1. Sn2ZnO3 in P21/m, No. 11: PBE+D3(BJ) (remark: doubtful) hole effective mass m_h* harmonically averaged over directions 1.720 mₑ